{"formula": "AuSn", "sg": "Pnma", "xc": "PBEsol+SOC", "superconducting gap parameter Δ [meV]": 0.36, "relative width of the superconducting gap distribution [%]": 28, "London penetration length [nm]": 37, "coherence length ξ [nm]": 310, "Sommerfeld constant γ including the electron-phonon factor (1 + λ) [mJ/(K² mol of formula units)]": 3.8, "spin-summed density of states at the Fermi energy [per eV per atom]": 0.46}
{"formula": "Pd₃Te₂", "sg": "Cmcm, No. 63", "xc": "DFT-r2SCAN", "maximum phonon energy [meV]": 22}